First-principles data

| formula | space group | system | functional | result |
|---|---|---|---|---|
| CuAgCl<sub>6</sub> | #148 | - | PBEsol | density of states within about 0.2 eV of the Fermi level 0.793 states/eV per atom |
| In<sub>3</sub>Ru<sub>2</sub>Mn | #123 | in the MnCo<sub>2</sub>In<sub>3</sub> lattice | r2SCAN | density of states within about 0.2 eV of the Fermi level 0.670 states/eV per atom; spin polarisation near the Fermi level -10.35 %; largest spin moment on one atom 3.620 μB; orbital moment of the most magnetic element 0.018 μB |